Calculated properties

We ran PBEsol on r2SCAN geometries on germanium diffusion via vacancies in hexagonal molybdenum phosphide (P-6m2) (on P's site, paired with a vacancy of P) (remark: not checked against measurements) and found that its impurity–vacancy binding energy (positive if attractive) is 0.01 eV.
We ran r²SCAN on gold diffusion via vacancies in hexagonal Ta2AlC (P6_3/mmc) (on Al's site, paired with a vacancy of Al) (remark: not checked against measurements) and found that its impurity–vacancy binding energy (positive if attractive) is -0.12 eV.
When iron diffusion via vacancies in cubic RuTi (Pm-3m) (on Ti's site, paired with a vacancy of Ti) is calculated with PBEsol on r2SCAN geometries (remark: not checked against measurements), the impurity–vacancy binding energy (positive if attractive) is -0.18 eV.
When Fe migration by the vacancy mechanism in OsAl (Pm-3m) (on Os's site, paired with a vacancy of Os) is calculated with optB86b-vdW on r2SCAN geometries (remark: not checked against measurements), the impurity–vacancy binding energy (positive if attractive) is 0.08 eV.
We ran r²SCAN on cobalt diffusion via vacancies in orthorhombic iridium monosilicide (Pnma) (on Ir's site, paired with a vacancy of Ir, axes b < a < c) (remark: not checked against measurements) and found that its impurity–vacancy binding energy (positive if attractive) is 0.03 eV.
We ran optB86b-vdW on r2SCAN geometries on Mn migration by the vacancy mechanism in Ti2CN (I41/amd) (an ordered alloy, on Ti's site, paired with a vacancy of Ti) (remark: not checked against measurements) and found that its impurity–vacancy binding energy (positive if attractive) is 0.35 eV.
When osmium diffusion via vacancies in hexagonal molybdenum monocarbide (P-6m2) (on C's site, paired with a vacancy of C) is calculated with RPBE on r2SCAN geometries (remark: not checked against measurements; the host rearranges differently round the pair and the lone vacancy), the impurity–vacancy binding energy (positive if attractive) is 1.28 eV.
When nitrogen-vacancy-assisted migration of nitrogen-site indium in tetragonal TiTaN2 (I4_1/amd) (an ordered alloy) is calculated with optB86b-vdW on r2SCAN geometries (remark: not checked against measurements), the impurity–vacancy binding energy (positive if attractive) is 0.88 eV.
We ran optB86b-vdW on r2SCAN geometries on Au migration by the vacancy mechanism in TaB2 (P6/mmm) (on Ta's site, paired with a vacancy of Ta) (remark: not checked against measurements) and found that its impurity–vacancy binding energy (positive if attractive) is 1.04 eV.
We ran RPBE on r2SCAN geometries on rhenium diffusion via vacancies in orthorhombic dimolybdenum carbide (Pbcn) (on Mo's site, paired with a vacancy of Mo, axes a < c < b) (remark: not checked against measurements) and found that its impurity–vacancy binding energy (positive if attractive) is 0.22 eV.
When Fe migration by the vacancy mechanism in Ta2N (P-31m) (on Ta's site, paired with a vacancy of Ta) is calculated with PBEsol on r2SCAN geometries (remark: not checked against measurements), the impurity–vacancy binding energy (positive if attractive) is 0.36 eV.
We ran r²SCAN on palladium diffusion via vacancies in tetragonal niobium trialuminide (I4/mmm) (on Al's site, paired with a vacancy of Al) (remark: not checked against measurements) and found that its impurity–vacancy binding energy (positive if attractive) is -0.22 eV.
When Cd migration by the vacancy mechanism in TaC (Fm-3m) (on Ta's site, paired with a vacancy of Ta) is calculated with PBEsol on r2SCAN geometries (remark: not checked against measurements), the impurity–vacancy binding energy (positive if attractive) is -0.06 eV.
We ran optB86b-vdW on r2SCAN geometries on potassium diffusion via vacancies in hexagonal vanadium nitride (P-6m2) (on V's site, paired with a vacancy of V) (remark: not checked against measurements; a structure wasn't relaxed in its final electronic state) and found that its impurity–vacancy binding energy (positive if attractive) is 1.10 eV.
We ran r²SCAN on vanadium diffusion via vacancies in cubic hafnium nitride (Fm-3m) (on Hf's site, paired with a vacancy of Hf) (remark: not checked against measurements) and found that its impurity–vacancy binding energy (positive if attractive) is 0.09 eV.
When ruthenium diffusion via vacancies in cubic trimolybdenum silicide (Pm-3n) (on Mo's site, paired with a vacancy of Mo) is calculated with RPBE on r2SCAN geometries (remark: not checked against measurements), the impurity–vacancy binding energy (positive if attractive) is 0.42 eV.
When Li migration by the vacancy mechanism in RhSi (Pnma) (on Si's site, paired with a vacancy of Si, axes b < a < c) is calculated with r²SCAN (remark: not checked against measurements), the impurity–vacancy binding energy (positive if attractive) is 0.20 eV.
When lithium diffusion via vacancies in cubic platinum dialuminide (Fm-3m) (on Al's site, paired with a vacancy of Al) is calculated with PBEsol on r2SCAN geometries (remark: not checked against measurements), the impurity–vacancy binding energy (positive if attractive) is -0.01 eV.
We ran optB86b-vdW on r2SCAN geometries on platinum diffusion via vacancies in orthorhombic dinickel silicide (Pnma) (on Ni's site, paired with a vacancy of Ni, axes b < a < c) (remark: not checked against measurements) and found that its impurity–vacancy binding energy (positive if attractive) is 0.18 eV.